Computed values

| Formula | System | Theory | Shortest O–Rh bond length between adsorbate and surface [angstrom] | r(O–O) within the adsorbate [angstrom] |
|---|---|---|---|---|
| O2 on EtCp-precovered Rh(111) (1.9 EtCp/nm²) | surface cell area 1.57 nm² | rev-vdW-DF2 | 1.99 | 1.45 |